Simulation summary

We ran r²SCAN on the 180° domain wall on (100) in polar orthorhombic (Pca21) Hf0.5Zr0.5O2 (with the tetragonal pattern kept and the polar layers shifted by half a cell, cations ordered in planes that alternate along c, at -2% biaxial strain across the polar axis) (remark: not checked against measurements) and found that its γ_DW is 494.1 mJ/m², its barrier for the whole wall to move one step, with oxygen staying in its cation tetrahedron is 10.2 mJ/m² and its ΔP across the wall (O staying in its cation tetrahedron) is 117.6 μC/cm2.
When an isolated neutral Cs–Bi atom pair (lowest-lying state found, classical elastic scattering, repulsive part of the interaction, vs. relative kinetic energy) is calculated with scalar-relativistic CCSD(T) (remark: not checked against measurements), the momentum transfer cross-section σ_mt at a collision energy of 100 eV is 6.75 Å², the momentum transfer cross-section σ_mt at a collision energy of 300 eV is 4.26 Å², the momentum transfer cross-section σ_mt at a collision energy of 1000 eV is 2.43 Å² and the momentum transfer cross-section σ_mt at a collision energy of 3000 eV is 1.34 Å².
We ran scalar-relativistic Hartree-Fock on an isolated neutral P–I atom pair (lowest state found, referenced to the free atoms) (remark: not checked against measurements) and found that its interaction energy at a separation of 0.25 Å is 8387.4 eV, its interaction energy at a separation of 0.3 Å is 5606.8 eV, its interaction energy at a separation of 0.35 Å is 3850.6 eV, its interaction energy at a separation of 0.4 Å is 2709.3 eV, its interaction energy at a separation of 0.45 Å is 1967.7 eV and its interaction energy at a separation of 0.5 Å is 1474.0 eV.
When the gas-phase DEA channel YBr2(NH2) + e⁻ → YBr2⁻ + NH2 is calculated with CCSD(T)//ωB97X-D3(BJ) (remark: not checked against measurements), the thermochemical threshold E_th(0 K) is 2.62 eV.
When SiCl3CH3 adsorbed on Mo(110) is calculated with rev-vdW-DF2, the closest Cl(ads)–Mo(surf) contact is 2.71 Å, the d_C–H of the adsorbed species is 1.10 Å, the d_C–Si of the adsorbed species is 1.84 Å and the longest Si-Cl bond length in the adsorbate is 2.10 Å.
We ran r²SCAN on r²SCAN+rVV10 geometries on one NH3 molecule in amorphous-phase Si4O5N2 (lowest-energy interstitial site of one cell, centre 2.41 Å from the nearest pristine host atom, shortest contact with the host H···O 1.53 Å) (remark: not checked against measurements; a learned potential made the glass; bonds of the glass change) and found that its solution energy (relative to the free gas, negative if bound) is -0.93 eV.
When CH3CHCHC(CH3)O* on Al-terminated θ-CuAl2(001) is calculated with rev-vdW-DF2, the ΔZPVE on adsorption is 0.02 eV, the net atoms-in-molecules (AIM) charge of the adsorbate is -1.60 e, the work function change upon adsorption at one adsorbate per 1.46 nm² is -0.35 eV and the ω_max of the adsorbate (harmonic) is 3038 cm⁻¹.
We ran r²SCAN on H_i defect in amorphous Ga-Zn oxide, cation ratio Ga:Zn = 1:2 (charge -1, hydroxyl configuration, O coordinated to Ga at 1.92 Å and Zn at 1.98 Å, second-nearest O to H at 2.31 Å) (remark: a learned potential made the glass; this method's wavenumbers just missed their lab check) and found that its O-H stretching vibration wavenumber without anharmonic correction is 3678 cm⁻¹, its bond length d(O-H) is 0.969 Å and its Bader charge of H is 0.58 e.
We ran HSE06 on r²SCAN geometries on an In atom (bonded to 6 O; 3.20 Å from the defect) at interstitial H (charge -1; as H on metal; nearest metals In at 2.0 Å, In at 2.0 Å, In at 2.7 Å, In at 3.1 Å and In at 3.2 Å) in amorphous InZnO_x (In/Zn = 5/1) (remark: such values missed their lab check, which had only other elements; a learned potential made the glass; usually not the lowest form at this charge; includes a lasting rearrangement of the glass) and found that its C_Q (e²qQ/h) of ¹¹⁵In is 249 MHz.
When Hf0.5Zr0.5O2, polar orthorhombic phase (Pca21) (one Hf16Zr16O64 quasi-random supercell as a single-domain (011) film, equibiaxial strain of -2%, Voigt axes set with 1 on the long axis and 3 on the polarization vector counted from the fluorite structure) is calculated with PBEsol (remark: not checked against measurements), the stiffness matrix element C44 is 85 GPa, the stiffness matrix element C55 is 97 GPa and the stiffness matrix element C66 is 138 GPa.
We ran transition-state theory on rev-vdW-DF2//r²SCAN+rVV10 on the reaction SiMe(NMe2)3 → SiMe(NMe2)2* + NMe2* (SiMe(NMe2)3 = tris(dimethylamino)(methyl)silane) on bare TiN(100) slab (1.16 nm² supercell, gas pressure 10 Pa) (remark: this method missed its lab check on sticking probabilities; the product can fall back, so it assumes a further step that takes 1 s) and found that its log10 of the net rate per site in s⁻¹ at 150 °C, ignoring competing reactions is -8.5, its log10 of the net rate per site in s⁻¹ at 250 °C, ignoring competing reactions is -10.4, its log10 of the net rate per site in s⁻¹ at 350 °C, ignoring competing reactions is -11.7 and its log10 of the net rate per site in s⁻¹ at 450 °C, ignoring competing reactions is -12.6.
When an O atom (bonded to 3 In and 1 Ga; to 2 In and 1 Ga without the defect; 3.46 Å from the defect) at interstitial H (charge +1; as a hydroxyl; nearest metals Zn at 2.5 Å, In at 2.5 Å, Ga at 2.6 Å, Zn at 2.7 Å and Zn at 3.0 Å) in amorphous phase of In-Ga-Zn-O with 5:1:6 cation stoichiometry is calculated with r²SCAN (remark: such values missed their lab check; a learned potential made the glass; includes a lasting rearrangement of the glass), the ¹⁷O QCC (C_Q) is -3.69 MHz and the quadrupolar asymmetry parameter η_Q is 0.38.